## Au on Zr's site in amorphous ZrB2, mean over sites
RPBE on r²SCAN geometries results
remark: not checked against measurements; a learned potential made the glass; some hops end in hardly any well; only 2 sites gave a value; sites were chosen for an easy hop of the host's atom
barrier to hop into a neighbouring Zr vacancy: 0.63 eV

## fcc Rh Σ9 (114)[1$\bar{1}$0] symmetrical tilt grain boundary with Ni impurity, solute on the Rh site 1.1 Å away from the interface plane, boundary area of 1.23 nm² per solute atom
DFT-r2SCAN results
remark: this method missed its lab check
segregation energy from a substitutional site in bulk Rh (negative if bound): -0.07 eV

## hydroxylated α-cristobalite SiO$_2$(101) (single silanols, 4.9 OH/nm²), band of the bend of CH bonded to two C and Ru (mixed with the C-C stretch of CH bonded to two C and Ru; the 3rd highest in wavenumber of 5 such; 2 modes per cell) at the reacting site before the step O-Ru(C5H5)* + H2O → O-Ru(OH)* + CpH (earlier: RuCp2 binds at O-H and loses Cp as CpH), computational cell 1.6 nm² in area
DFT-PBEsol results
remark: such values missed their lab check in r2SCAN+rVV10
harmonic wavenumber (intensity-weighted mean): 1022 cm-1

## Mg3CdTe4 (space group P-43m), Hf on Mg's site, an ordered alloy
DD-RSH-CAM results
remark: spin-orbit coupling matters here, and is left out; less sure for a partly filled d or f shell
transition level above valence band (+2/+1): 1.66 eV
transition level below conduction band (+2/+1): 1.70 eV
transition level above valence band (+1/0): 2.56 eV
transition level below conduction band (+1/0): 0.79 eV
transition level above valence band (0/-1): 3.07 eV
transition level below conduction band (0/-1): 0.29 eV

## ZrB$_2$ (space group P6/mmm, no. 191), diffusion of interstitial titanium
RPBE on r²SCAN geometries results
remark: not checked against measurements; a lower path may be missing
migration barrier (within the (001) plane): 0.80 eV
migration barrier (in all three dimensions): 1.00 eV

## Co substituting for Sc at the Σ5 (310)[001] symmetric tilt grain boundary in L12 Al3Sc, one solute atom per 1.06 nm²
RPBE results
remark: not checked against measurements; the solute relaxes over 1 Å off that site
segregation energy from a substitutional site in bulk Al3Sc (negative if bound) (most stable site): -1.28 eV

## Mo$_2$C (space group Pbcn, no. 60), magnesium-on-molybdenum substitution (MgMo)
optB86b-vdW on r²SCAN geometries results
remark: not checked against measurements
solution energy (against bulk Mg and bulk Mo): 0.75 eV

## amorphous oxide of Ga and Zn in the atomic ratio 1:2, Zn atom (bonded to 5 O at 1.96 to 2.19 Å), undefected host, quenched structure no. 3
r²SCAN with semicore states results
remark: such values missed their lab check; a learned potential made the glass
quadrupole coupling C_Q of ⁶⁷Zn: 13.0 MHz

## h-BN (space group P6$_3$/mmc, no. 194), aluminum-boron pair (AlB–BN), at the measured lattice, charge +3, spin 1/2, about Cs symmetry, nucleus: B with 3 N at 1.42 to 1.51 Å, 2.55 Å from the atom with the most spin, mean of 2 alike
DFT-HSE06 results
remark: in a test radical the isotropic part was over 25% off the all-electron value
principal ¹¹B hyperfine value (smallest in size): 15.6 MHz
principal ¹¹B hyperfine value (middle in size): 16.1 MHz
principal ¹¹B hyperfine value (largest in size): 21.3 MHz
core-polarization part of the isotropic ¹¹B hyperfine coupling: -1.30 MHz

## (001)-oriented anatase TiO$_2$ after surface hydroxylation (4.7 × 10¹⁴ terminal OH groups/cm²), C atom (bonded to 2 H and 2 C) of intact adsorbed Si(nPr)Cl3, θ = 0.78 nm⁻²
HSE06 ΔSCF on r²SCAN+rVV10 geometries results
remark: not checked against measurements; the real surface's full reconstruction is left out
core-level C 1s binding-energy shift (relative to C bonded to 2 H and 2 C in gaseous Si(nPr)Cl3): -1.05 eV

## amorphous InGaZnO$_4$ cooled from the melt at 3 K/ps, O atom (neighbours In at 2.08 Å (which has 5 O), In at 2.10 Å (4 O), In at 2.17 Å (6 O); 2.85 Å from the defect) at an O vacancy (charge 0; the missing O was bonded to 1 In, 1 Ga and 2 Zn; nearest metals Ga at 1.7 Å, Zn at 1.7 Å, In at 2.6 Å, Zn at 2.8 Å and Ga at 3.7 Å)
r²SCAN with half a core hole results
remark: such values missed their lab check; a learned potential made the glass
shift of the onset of the O K-edge absorption (relative to the same atom without the defect): -1.18 eV
shift of the centroid of the O K-edge absorption (relative to the same atom without the defect): -0.12 eV

## amorphous Ga-Zn oxide (Ga:Zn = 1:1), Ga atom (bonded to 4 O; 3.65 Å from the defect) at an O vacancy holding one H (charge +1; as H on metal; the missing O was bonded to 2 Ga and 1 Zn; nearest metals Ga at 1.8 Å, Zn at 2.0 Å, Ga at 3.1 Å, Ga at 3.5 Å and Zn at 3.6 Å)
HSE06 on r²SCAN geometries results
remark: such values missed their lab check; a learned potential made the glass
quadrupole coupling C_Q of ⁷¹Ga: -9.8 MHz

## HfZrO$_4$ (space group Pc, no. 7), aluminum-hydrogen pair (Al$_{\mathrm{Zr}}$–H$_{\mathrm{i}}$), total magnetization (μB): 1 for q = -1, 0 for q = -2, metastable minimum for q = -1
DFT-HSE06 results
remark: one charge is never the lowest (negative U)
transition level above valence band (-1/-2): 2.48 eV
transition level below conduction band (-1/-2): 3.14 eV

## Y/V co-substituted rutile TiO$_2$ (1 Y and 1 V per 16 f.u., each replacing one Ti), lowest-energy configuration found, relaxed to zero stress, space group P1, parent rutile axes with a ≤ b
DFT (LDA) results
remark: not checked against measurements; the rutile cell can't hold a distortion that may lower it
lattice constant a: 4.571 Å
lattice constant b: 4.574 Å
lattice constant c: 2.951 Å
volume per formula unit: 30.84 Å³
largest deviation of a cell angle from 90°: 0.5 degrees

## HfSiO$_4$ with an amorphous structure, reaction Si-O + HBr → Si-Br + H-O of one molecule with one Si-O bond, for one representative 1.62 Å Si–O bond, attacked Si coordinated by 4 O, leaving O by 2 Si, Si–O–Si angle 138°
r²SCAN+rVV10 results
remark: a learned potential made the glass
zero-point correction to the energy of the molecule beside the bond before it reacts (relative to the free gas and the empty glass): 0.07 eV

## amorphous indium gallium zinc oxide with an atomic ratio of In:Ga:Zn = 1:4:1, Zn atom (neighbours O at 2.00, 2.01 and 2.06 Å; H at 1.64 Å; nearest metal Ga at 2.74 Å; 1.64 Å from the defect) at interstitial H (charge -1; as H on metal; nearest metals Zn at 1.6 Å, Ga at 1.8 Å, Ga at 2.4 Å, Ga at 2.8 Å and Ga at 2.9 Å)
DFT-r2SCAN results
remark: such values missed their lab check; a learned potential made the glass; usually not the lowest form at this charge; includes a lasting rearrangement of the glass; the sign means little, as η is near 1
quadrupole coupling C_Q of ⁶⁷Zn: 23.5 MHz
field-gradient asymmetry η: 1